Within DFT (r2SCAN), La2S2Te in P-3m1, No. 164 is found to have an E_f of -2.4 eV per atom.
Within DFT (r2SCAN), Ge3Sn4 in P-3m1, No. 164 is found to have a N(E) within ~0.2 eV of EF of 0.480 states/eV per atom.